Simulation summary

rSCAN run on Hf2As2Se [P-3m1] finished: electronic density of states near the Fermi level (within about 0.2 eV) = 0.018 states/eV per atom
DFT-HSE06 run on Ga4NAs3 [Amm2] finished: lowest zone-center optical phonon frequency (negative if imaginary) = 52.86 1/cm
DFT-PBEsol run on Ti4MoWAl6 [C2/m], uniaxial strain ∥ [010]: -0.8% (remark: without LO-TO splitting) finished: highest phonon wavenumber at q = 0 (without LO–TO splitting) = 364 1/cm
DFT-r2SCAN run on Rb2MgSiTe4 [I-42m] finished: CBM effective mass = 0.45 m0
DFT-r2SCAN run on Al3B4N7 [R3m], pressure: 5 GPa (remark: without LO-TO splitting) finished: highest phonon wavenumber at q = 0 (without LO–TO splitting) = 1259 1/cm
DFT-HSE06 run on Y10PN [P2/m], under biaxial strain of +3% in the (001) plane, other dimensions fixed finished: calculated electronic band gap = 0.00 eV
HSE06+D3(BJ) run on Ti2ZrS4Se2 [P3m1], in the unit cell of Hf2ZrS4Se2 finished: calculated electronic band gap = 0.84 eV
DFT-r2SCAN run on Mg3Y6Cu2Ni [Cmmm] finished: electronic density of states near the Fermi level (within about 0.4 eV) = 0.703 states/eV per atom, ω_max(Γ) of the simulation cell = 222.3 1/cm, mixing energy relative to MgY2Cu and MgY2Ni in the P4/mmm structure = -4.131 meV/atom